Computed values

At the r²SCAN+U level, the barium neptunium titanium oxide Ba3NpTi2O9 (#164) shows an average QTAIM atomic volume of Ba of 21.9 Å^3, an average QTAIM atomic volume of Np of 15.4 Å^3, an average QTAIM atomic volume of Ti of 6.9 Å^3 and an average QTAIM atomic volume of O of 13.1 Å^3.
At the DFT (r2SCAN) level, GdMgGa intermetallic (#189) shows an average QTAIM atomic volume of Gd of 21.1 Å^3, an average QTAIM atomic volume of Mg of 8.2 Å^3 and an average QTAIM atomic volume of Ga of 39.6 Å^3.
According to DFT (r2SCAN), VFe4Ni15 intermetallic (#123) has an average QTAIM atomic volume of V of 9.0 Å^3, an average QTAIM atomic volume of Fe of 10.1 Å^3 and an average QTAIM atomic volume of Ni of 11.2 Å^3.
According to DFT (r2SCAN), Tb2Rh3Sn5 (Cmc21) has an average QTAIM atomic volume of Tb of 17.4 Å^3, an average QTAIM atomic volume of Rh of 21.8 Å^3 and an average QTAIM atomic volume of Sn of 22.0 Å^3.
According to DFT (r2SCAN), BaAg2F8 (I422) has an average QTAIM atomic volume of Ag of 14.4 Å^3, an average QTAIM atomic volume of Ba of 25.0 Å^3 and an average QTAIM atomic volume of F of 15.7 Å^3.
At the DFT (r2SCAN) level, InS2BrO8 (C2/m) shows an average QTAIM atomic volume of In of 11.1 Å^3, an average QTAIM atomic volume of S of 3.5 Å^3, an average QTAIM atomic volume of Br of 30.8 Å^3 and an average QTAIM atomic volume of O of 16.1 Å^3.
According to DFT (r2SCAN), Zr4InC2Bi (#187) has an average QTAIM atomic volume of Zr of 14.6 Å^3, an average QTAIM atomic volume of In of 29.9 Å^3, an average QTAIM atomic volume of C of 15.3 Å^3 and an average QTAIM atomic volume of Bi of 30.0 Å^3.
At the DFT (r2SCAN) level, the lanthanum palladium germanide La3Pd3Ge (#44) shows an average QTAIM atomic volume of La of 23.6 Å^3, an average QTAIM atomic volume of Pd of 26.7 Å^3 and an average QTAIM atomic volume of Ge of 22.7 Å^3.
At the DFT (r2SCAN) level, Sc5Sb4Se (Immm) shows an average QTAIM atomic volume of Sc of 12.1 Å^3, an average QTAIM atomic volume of Sb of 37.9 Å^3 and an average QTAIM atomic volume of Se of 32.1 Å^3.
According to DFT (r2SCAN), LuAuIn intermetallic (#189) has an average QTAIM atomic volume of Lu of 15.5 Å^3, an average QTAIM atomic volume of Au of 27.8 Å^3 and an average QTAIM atomic volume of In of 22.0 Å^3.
At the DFT (r2SCAN) level, NiPd6Cu2 intermetallic (#69) shows an average QTAIM atomic volume of Ni of 10.8 Å^3, an average QTAIM atomic volume of Pd of 15.3 Å^3 and an average QTAIM atomic volume of Cu of 10.8 Å^3.
According to r²SCAN+rVV10, SbN2Se2 (#12) has an average QTAIM atomic volume of Sb of 19.4 Å^3, an average QTAIM atomic volume of N of 19.3 Å^3 and an average QTAIM atomic volume of Se of 33.3 Å^3.
According to r²SCAN+rVV10, AgGaSe2 (silver gallium selenide) (#115) has an average QTAIM atomic volume of Ag of 23.1 Å^3, an average QTAIM atomic volume of Ga of 14.8 Å^3 and an average QTAIM atomic volume of Se of 29.9 Å^3.
At the r²SCAN+rVV10 level, TaAt4 (C2/m) shows an average QTAIM atomic volume of Ta of 16.7 Å^3 and an average QTAIM atomic volume of At of 44.5 Å^3.
At the DFT (r2SCAN) level, La3Au2Zn3 (Cmcm) shows an average QTAIM atomic volume of La of 24.3 Å^3, an average QTAIM atomic volume of Au of 28.7 Å^3 and an average QTAIM atomic volume of Zn of 21.7 Å^3.
At the DFT (r2SCAN) level, NbRuIrZn (F-43m) shows an average QTAIM atomic volume of Nb of 11.9 Å^3, an average QTAIM atomic volume of Ru of 16.6 Å^3, an average QTAIM atomic volume of Ir of 19.6 Å^3 and an average QTAIM atomic volume of Zn of 10.7 Å^3.
At the DFT (r2SCAN) level, KClO4 (potassium perchlorate) (#62) shows an average QTAIM atomic volume of K of 19.4 Å^3, an average QTAIM atomic volume of Cl of 5.3 Å^3 and an average QTAIM atomic volume of O of 16.2 Å^3.
According to DFT (r2SCAN), TaPd5Al (P4/mmm) has an average QTAIM atomic volume of Ta of 13.1 Å^3, an average QTAIM atomic volume of Pd of 18.0 Å^3 and an average QTAIM atomic volume of Al of 5.7 Å^3.
According to r²SCAN+rVV10, BaMgGeSe4 (#11) has an average QTAIM atomic volume of Ba of 27.8 Å^3, an average QTAIM atomic volume of Mg of 7.1 Å^3, an average QTAIM atomic volume of Ge of 14.5 Å^3 and an average QTAIM atomic volume of Se of 35.7 Å^3.
At the DFT (r2SCAN) level, scheelite holmium orthovanadate shows an average QTAIM atomic volume of Ho of 12.4 Å^3, an average QTAIM atomic volume of V of 6.8 Å^3 and an average QTAIM atomic volume of O of 12.6 Å^3.
At the DFT (r2SCAN) level, Zr3Rh2Cu (Cmmm) shows an average QTAIM atomic volume of Zr of 14.2 Å^3, an average QTAIM atomic volume of Rh of 22.5 Å^3 and an average QTAIM atomic volume of Cu of 17.8 Å^3.
At the r²SCAN+rVV10 level, the sodium platinum bromide Na2PtBr4 (#139) shows an average QTAIM atomic volume of Na of 10.3 Å^3, an average QTAIM atomic volume of Pt of 27.4 Å^3 and an average QTAIM atomic volume of Br of 35.9 Å^3.
According to DFT (r2SCAN), the titanium niobium gold nitride TiNb2AuN (#123) has an average QTAIM atomic volume of Ti of 10.3 Å^3, an average QTAIM atomic volume of Nb of 14.5 Å^3, an average QTAIM atomic volume of Au of 24.9 Å^3 and an average QTAIM atomic volume of N of 10.1 Å^3.
At the DFT (r2SCAN) level, the sodium aluminum fluoride Na2AlF5 (#63) shows an average QTAIM atomic volume of Na of 8.8 Å^3, an average QTAIM atomic volume of Al of 3.0 Å^3 and an average QTAIM atomic volume of F of 16.3 Å^3.
According to r²SCAN+rVV10, PaOI3 (#12) has an average QTAIM atomic volume of Pa of 18.4 Å^3, an average QTAIM atomic volume of O of 12.9 Å^3 and an average QTAIM atomic volume of I of 47.0 Å^3.
At the r²SCAN+rVV10 level, Ba6PSe4 (Cmcm) shows an average QTAIM atomic volume of Ba of 31.7 Å^3, an average QTAIM atomic volume of P of 49.5 Å^3 and an average QTAIM atomic volume of Se of 42.6 Å^3.
At the DFT (r2SCAN) level, the lithium magnesium titanium oxide Li2MgTi9O20 (#6) shows an average QTAIM atomic volume of Li of 3.0 Å^3, an average QTAIM atomic volume of Mg of 4.7 Å^3, an average QTAIM atomic volume of Ti of 7.0 Å^3 and an average QTAIM atomic volume of O of 14.3 Å^3.
At the r²SCAN+rVV10 level, ordered Cs0.5K1.5CuP (#6) shows an average QTAIM atomic volume of Cs of 35.3 Å^3, an average QTAIM atomic volume of K of 22.1 Å^3, an average QTAIM atomic volume of Cu of 21.4 Å^3 and an average QTAIM atomic volume of P of 36.5 Å^3.
According to DFT (r2SCAN), CoAl12 intermetallic (#204) has an average QTAIM atomic volume of Co of 23.0 Å^3 and an average QTAIM atomic volume of Al of 15.1 Å^3.
According to DFT (r2SCAN), RhIr intermetallic (#12) has an average QTAIM atomic volume of Rh of 13.2 Å^3 and an average QTAIM atomic volume of Ir of 14.7 Å^3.
At the DFT (r2SCAN) level, the titanium manganese silicide Ti2MnSi3 (#194) shows an average QTAIM atomic volume of Ti of 10.5 Å^3, an average QTAIM atomic volume of Mn of 12.6 Å^3 and an average QTAIM atomic volume of Si of 14.9 Å^3.
At the DFT (r2SCAN) level, ZrNiPdSn intermetallic (#216) shows an average QTAIM atomic volume of Zr of 13.6 Å^3, an average QTAIM atomic volume of Ni of 15.2 Å^3, an average QTAIM atomic volume of Pd of 18.8 Å^3 and an average QTAIM atomic volume of Sn of 19.3 Å^3.